Computed values

- CaCuBN in P4/nmm: PET-OMAD-S (machine-learned potential) (remark: without LO-TO splitting) top optical phonon 1339 cm-1
- NaRa2O6Br in Fm-3m: r2SCAN+D3(BJ) (remark: without LO-TO splitting) top optical phonon 631 cm-1
- LaSc<sub>2</sub>Cu in P4mm, on the lattice of LaY2Cu: HSE06 (remark: without LO-TO splitting) top optical phonon 157 cm-1
- TiMo<sub>5</sub> in Cmmm: r²SCAN (remark: without LO-TO splitting) top optical phonon 287 cm-1